{"compound": "TlTbSe2", "space_group": "R-3m", "system": "(0001) surface, ending in half a plane of Tl over Se", "method": "r²SCAN+rVV10", "surface energy [J/m2]": 0.3}